crystal & space group & method & formation energy [eV per atom] \\
\hline
Cu2PF & R-3m & DFT (PBEsol) & -0.49 \\